Calculated properties

* Cl substituting for Al at the Σ11 (113)[1-10] symmetric tilt grain boundary in L12 Al3Sc, 1.81 solute atoms per nm²: r2SCAN d_min(Cl-Sc) 2.51 Å, d_min(Cl-Al) 3.08 Å, Cl solute Bader net charge -0.92 e, extra boundary-normal displacement of the grains compared with the clean boundary (positive = expansion) 0.14 Å